Computed values

Calculations on the etch step (*O)3SiCl + H2O(g) → (*O)2SiCl(OH) + *OH (H2O breaking the Si-O back bond) on hydroxylated α-cristobalite SiO$_2$(101) (4.9 OH/nm², single silanols) (1.63 nm² cell) with HSE06-D3(BJ)//r2SCAN+rVV10 (remark: r2SCAN+rVV10 missed its lab check on barriers; a higher saddle may lie on the way) yield an activation energy from the adsorbed state of 1.89 eV.